DFT results

r²SCAN run on AlSb [F-43m], Ge on Al's site at the Sb core of the 90° Shockley partial, Burgers vector 1/6⟨112⟩, line along ⟨110⟩, glide plane (111), core structure: glide set, with the double-period reconstruction, one defect per 17.5 Å of line finished: dNN(Ge) at the dislocation core, q = -2 = 2.64 Å, Löwdin charge on Ge at the dislocation core in charge state -2 = -0.08 e, m_Hirshfeld(Ge) at the dislocation core, q = -2 = 0.01 μ_B, distance from the dislocation core center to the most stable site, q = -2 = 0.5 Å, percentage excess in Voronoi volume, in the pristine core, at its preferred site in charge state -2 = 2.0 %